First-principles data

When Lu5PtTe4 [C2/m] is calculated with r2SCAN+rVV10, the width of the photon-energy range with indefinite permittivity is 0.05 eV, the chroma √(a*² + b*²) is 6, the CIELAB L* is 63, the colour coordinate a* is 5, the b* is 3 and the plasma energy (minimum over polarisation directions) is 1.58 eV. We ran r2SCAN on Ru2BeO [P3m1] (treated as non-magnetic) and found that its E_f is -1.33 eV/atom. We ran r2SCAN+rVV10 on GaBr3Cl6 [R-3] and found that its calculated minimum direct band gap is 2.55 eV. We ran r2SCAN on ScMgPd [P-62m] and found that its Allen-Dynes logarithmic average frequency ωln calculated with the r2SCAN functional is 9.3 meV, its intrinsic London penetration depth calculated with r²SCAN is 79 nm, its r2SCAN superconducting coherence length in the clean limit is 112 nm, its relative spread of the superconducting gap Δk across the Fermi surface in r2SCAN is 31 % and its λep⟨(ħω)²⟩ with the r²SCAN functional is 135 meV².